At the GW (G0W0@PBEsol) level, Mo2SeTe3 (space group P3m1) (-1.2% biaxial strain in the (0001) plane) shows a calculated minimum direct band gap of 1.231 eV.
According to DFT-PBEsol, Mn2CoNi (space group P4/mmm) (+3.6% shear strain between [100] and [001]) has a mean distance to the closest neighbouring atom of 2.429 Å, a shortest center-to-vertex distance in the Ni coordination polyhedron of 2.448 Å and a maximum first-shell bond length around nickel of 2.507 Å.